Computed values

[r2SCAN+rVV10] RuCpEt(CO)2 adsorbed on bare Ru(0001), coverage 0.99 × 10¹⁴ cm⁻², molecular state (remark: at best metastable, as a reacted form is lower in r2SCAN+rVV10): shortest C(adsorbate)-Ru(surface) bond length = 2.04 angstrom, shortest O(adsorbate)-Ru(surface) bond length = 2.13 angstrom, largest adsorption-induced change in Ru-C bond length = 0.146 angstrom, largest adsorption-induced change in C-O bond length = 0.102 angstrom, largest C-C bond length change upon adsorption = 0.021 angstrom